DFT results

crystal; case; functional; remark; transition level above valence band (+2/0) [eV]; transition level below conduction band (+2/0) [eV]
YAG (Y3Al5O12); W interstitial; hybrid DFT (HSE06); "a lower state may be missing; spin-orbit coupling matters here, and is left out; less sure for a partly filled d or f shell; the host's gap may be too narrow; this method missed its lab check"; 4.96; 1.33